* Y3As2Bi in P-3m1: DFT-r2SCAN DOS within ~0.4 eV of E_F 0.164 states/eV per atom
* AlCuGe(110) surface in F-43m, 8.1 Å slab: DFT-PBEsol DOS within ~0.2 eV of E_F 0.285 states/eV per atom